Calculated properties

At the r2SCAN level, an O atom (bonded to 1 In, 1 Ga and 1 Zn; 3.12 Å from the defect) at interstitial H (charge -1; as H on metal; nearest metals Ga at 1.6 Å, Ga at 2.5 Å, In at 2.7 Å, Ga at 3.2 Å and Ga at 3.8 Å) in amorphous InGaZnO4 of low density (5.24 g/cm³) (remark: not checked against measurements; a learned potential made the glass; usually not the lowest form at this charge; without the cell's charged background, about 0.2 eV higher per unit of positive charge; with the core hole its sign may differ) shows an O 1s BE shift (initial state only) vs. mean O BE of the defect-free film of -0.60 eV and an O 1s BE shift (initial state only, same atom, defective minus pristine) of -0.01 eV.
According to r2SCAN, an O atom (bonded to 1 In, 1 Ga and 2 Zn; 3.37 Å from the defect) at interstitial H (charge -1; as a hydroxyl; nearest metals Ga at 2.3 Å, Zn at 2.5 Å, In at 2.7 Å, In at 2.8 Å and Zn at 2.8 Å) in amorphous mixed oxide of indium, gallium and zinc in the atomic proportions 2:1:1 (remark: not checked against measurements; a learned potential made the glass; it may ionize in a larger cell; metals trap two of the electrons, and in HSE06 such forms are almost never as stable as charge +1; includes a lasting rearrangement of the glass; without the cell's charged background, about 0.2 eV higher per unit of positive charge; with the core hole its sign may differ) has an O 1s BE shift (initial state only) vs. mean O BE of the defect-free film of -0.05 eV and an O 1s BE shift (initial state only, same atom, defective minus pristine) of 0.13 eV.
According to r2SCAN, an O atom (bonded to 2 In and 2 Ga; 3.30 Å from the defect) at interstitial H (charge -1; as a hydroxyl; nearest metals In at 2.4 Å, In at 2.6 Å, In at 2.6 Å, Ga at 2.7 Å and In at 3.0 Å) in amorphous mixed oxide of indium, gallium and zinc in the atomic proportions 5:1:3 (remark: not checked against measurements; a learned potential made the glass; the structure isn't a minimum in HSE06; it may ionize in a larger cell; metals trap two of the electrons, and in HSE06 such forms are almost never as stable as charge +1; without the cell's charged background, about 0.2 eV higher per unit of positive charge; with the core hole its sign may differ) has an O 1s BE shift (initial state only) vs. mean O BE of the defect-free film of 0.39 eV and an O 1s BE shift (initial state only, same atom, defective minus pristine) of 0.07 eV.
According to r2SCAN, an O atom (bonded to 3 In and 1 Zn; 3.83 Å from the defect) at an O vacancy holding two H (charge +2; as one H on metal and a hydroxyl; the missing O was bonded to 2 In, 1 Ga and 1 Zn; nearest metals In at 1.6 Å, Ga at 2.4 Å, In at 2.5 Å, Zn at 2.8 Å and In at 3.7 Å) in amorphous mixed oxide of indium, gallium and zinc in the atomic proportions 4:1:1 (remark: not checked against measurements; a learned potential made the glass; without the cell's charged background, about 0.2 eV higher per unit of positive charge; with the core hole its sign may differ) has an O 1s BE shift (initial state only) vs. mean O BE of the defect-free film of 0.08 eV and an O 1s BE shift (initial state only, same atom, defective minus pristine) of 0.00 eV.